DFT results

At the DFT (LDA) level, In3Ga2P2Sb3 in #160 shows a bulk modulus B of 56 GPa. According to DFT-HSE06, CuGePS in #160 has a bulk modulus B of 84 GPa. At the DFT-HSE06 level, Ba2MgCdGa6 in #21 shows a bulk modulus B of 47 GPa. At the DFT-PBEsol level, LiInS2 in #166 shows a bulk modulus B of 54 GPa. At the DFT-HSE06 level, Pd2Cu2Sn in #107 shows a bulk modulus B of 126 GPa. According to DFT-PBEsol, Au3Tl2InO6 in C2/m has a bulk modulus B of 114 GPa. According to DFT-PBEsol, CaNi2PdZn2 in #164 has a bulk modulus B of 87 GPa. At the PET-MAD-S 1.6 (machine-learned potential) level, Pd2Zn3 in #166 shows a bulk modulus B of 118 GPa.